Calculated properties

- inward diffusion of C at the stepped Ru(10-15) surface, 1.0 C atoms/nm², from its most stable site up to 2.15 Å deep to that 2.15 to 4.3 Å deep: BEEF-vdW on rescaled rev-vdW-DF2 geometries (remark: not checked against measurements; not the effective barrier, as the route passes a lower minimum that would trap the atom) energy of the saddle point relative to the starting site (without zero-point energy) 2.27 eV
- inward migration of N at the Si-terminated t-WSi2(112) surface, 1.2 N/nm², most stable site at depth ≤ 2.15 Å → most stable site at 2.15–4.3 Å depth: rev-vdW-DF2 (remark: not checked against measurements; not the effective barrier, as the route passes a lower minimum that would trap the atom) energy of the saddle point relative to the starting site (without zero-point energy) 1.24 eV
- outward diffusion of B at the N-terminated ε-TaN(10-11) surface, 1.2 B/nm², most stable site at 2.15–4.3 Å depth → most stable site at depth ≤ 2.15 Å: BEEF-vdW on rescaled rev-vdW-DF2 geometries (remark: not checked against measurements; the saddle leads to a state with a displaced host atom; not the effective barrier, as the route passes a lower minimum that would trap the atom) energy of the saddle point relative to the starting site (without zero-point energy) 1.20 eV
- migration of the B atom deeper into Ir at its (100) surface, 1.7 B/nm², most stable site at depth ≤ 2.15 Å → most stable site at 2.15–4.3 Å depth: r2SCAN+rVV10 on rescaled rev-vdW-DF2 geometries (remark: not checked against measurements; the real surface reconstructs, unlike this one; a host atom moved far off its site; the saddle leads to a state with a displaced host atom; not the effective barrier, as the route passes a lower minimum that would trap the atom) energy of the saddle point relative to the starting site (without zero-point energy) 1.72 eV
- S out-diffusion at the W(100) surface, sulfur at 1.2 atoms/nm², subsurface-to-surface, from the lowest-energy site 2.15–4.3 Å deep to the lowest-energy surface site: BEEF-vdW on rescaled rev-vdW-DF2 geometries (remark: not checked against measurements; a host atom moved far off its site; the saddle leads to a state with a displaced host atom; not the effective barrier, as the route passes a lower minimum that would trap the atom) energy of the saddle point relative to the starting site (without zero-point energy) 0.46 eV
- near-surface diffusion of Cl away from the bulk in Co/Si-terminated CoSi2(110), 1.2 Cl/nm², most stable site at 2.15–4.3 Å depth → most stable site at depth ≤ 2.15 Å: r2SCAN+rVV10 on rescaled rev-vdW-DF2 geometries (remark: not checked against measurements; metastable, as a structure with a displaced host atom lies over 1 eV lower; a lower route may have been missed; the saddle leads to a state with a displaced host atom; not the effective barrier, as the route passes a lower minimum that would trap the atom) energy of the saddle point relative to the starting site (without zero-point energy) 0.59 eV
- outward diffusion of F at the Ni-terminated δ-Ni2Si(100) surface, axes b < a < c, the most weakly bound atom of an adsorbed layer of 5.7 F atoms/nm² (3 per cell), with the others left on the surface, from its most stable site up to 2.15 Å deep to that on the surface: rev-vdW-DF2 (remark: not checked against measurements; the saddle leads to a state with another adatom moved; not the effective barrier, as the route passes a lower minimum that would trap the atom) energy of the saddle point relative to the starting site (without zero-point energy) 0.21 eV
- outward diffusion of S at the Si/Ti-terminated TiSi(210) surface, axes b < c < a, 1.0 S atoms/nm², from its most stable site 2.15 to 4.3 Å deep to that up to 2.15 Å deep: RPBE on rescaled rev-vdW-DF2 geometries (remark: not checked against measurements; metastable, as a structure with a displaced host atom lies over 1 eV lower; the saddle leads to a state with a displaced host atom; not the effective barrier, as the route passes a lower minimum that would trap the atom) energy of the saddle point relative to the starting site (without zero-point energy) 0.59 eV
- outward diffusive transport of nitrogen at the stepped (321)-oriented Mo surface, 5.4 N/nm² adlayer (3 per cell), initial state: weakest-bound atom at its most stable site up to 2.15 Å deep, final state: at its most stable surface site, others adsorbed throughout: BEEF-vdW on rescaled rev-vdW-DF2 geometries (remark: not checked against measurements; a whole plane shifted sideways, so it may depend on the slab's size; the highest saddle may be that of a move along the surface; the saddle leads to a state with another adatom moved; not the effective barrier, as the route passes a lower minimum that would trap the atom) energy of the saddle point relative to the starting site (without zero-point energy) 0.49 eV
- outward transport of oxygen atoms at the IrSi (011) facet terminated by silicon, cell axes ordered b < a < c, 5.1 atoms/nm² of O (4 per cell), weakest-bound adatom, from the most stable site no deeper than 2.15 Å out to the most stable surface site, remaining adatoms on the surface: BEEF-vdW on rescaled rev-vdW-DF2 geometries (remark: not checked against measurements; the layer reconstructs the surface, and other reconstructions may be lower; a whole plane shifted sideways, so it may depend on the slab's size; metastable, as a structure with another adatom moved lies lower; the saddle leads to a state with another adatom moved; not the effective barrier, as the route passes a lower minimum that would trap the atom) energy of the saddle point relative to the starting site (without zero-point energy) 0.16 eV